Calculated properties

Formula  Symmetry  measured  Functional  Remark  Enthalpy of formation [eV atom⁻¹]
HfCl₂IBr  Pc  -  r²SCAN+D3(BJ)  -  -1.86
CaCO3  Imm2  CaCO3 (marble (calcite), R-3c): formation enthalpy = -1207 kJ/mol (298 K)  MACE-MPA-0 (machine-learned potential)  -  -2.40
La2ScInO6  R-3  -  r2SCAN meta-GGA  -  -3.29
MgScAg₂  Fm3̄m  -  r2SCAN meta-GGA  -  -0.27
CuGaSn  P4/nmm  -  DFT (PBEsol)  -  -0.03
CsYSTe  R3m  -  rSCAN  doubtful: it includes the strain energy of another functional's geometry  -1.86
V₃Zn  Pm3̄n  -  vdW-DF3-opt2  -  0.02
Zr2RuSi2  Immm  -  DFT-LDA  doubtful: it includes the strain energy of another functional's geometry  -0.95